First-principles data

* ordered Ga0.5Al0.5P (R3m): PET-OMat-S (machine-learned potential) (remark: without LO-TO splitting) highest Γ-point phonon frequency 428 cm⁻¹
* Se10 Ta3 V1 (Cm), +1% biaxial strain in the (001) plane: PBEsol computed band gap E_g 0.00 eV
* B2 IrAl (Pm-3m): LDA B_0 260 GPa
* Ni2 Re1 Sn1 (Fm-3m): PBE volume 14.2 A^3/atom
* Pb1 S1 Se1 Sn1 (Pm), -1.5% uniaxial strain along [010]: LDA electron effective mass m* 0.13 m₀
* Ge1 Li2 O6 Te1 (R3), on the lattice of Li2ZrTeO6: PBE (remark: without LO-TO splitting) highest Γ-point phonon frequency 618 cm⁻¹
* Hf1 S1 Se1 (P-3m1), +1.5% biaxial strain in the (0001) plane: PBE+D3(BJ) lowest zone-center optical phonon frequency (negative if imaginary) 16.75 cm⁻¹
* Cl1 Ni2 P1 (P-4m2), +2% biaxial strain in the (001) plane: MACE-MPA-0 (machine-learned potential) E_strain 2.967 meV atom⁻¹, avg. in-plane stress (+ = tension) 1.441 GPa